DFT (r2SCAN) predicts that Ti2TaWB4 in Pmm2 has a mean surface energy of the equilibrium shape of 3.462 J/m², a share of the equilibrium shape on its main form of face of 37 %, a flatness of the equilibrium shape of 1.02, an elongation of the equilibrium shape of 1.02, a sphericity of the equilibrium shape of 0.95 and a formation energy of a 5 nm particle of -0.582 eV per atom.
r2SCAN+rVV10 predicts that cubic GaRhSc2 in Fm-3m, #225 has a mean surface energy of the equilibrium shape of 1.573 J/m², a flatness of the equilibrium shape of 1, an elongation of the equilibrium shape of 1, a sphericity of the equilibrium shape of 0.95 and a formation energy of a 5 nm particle of -0.600 eV per atom.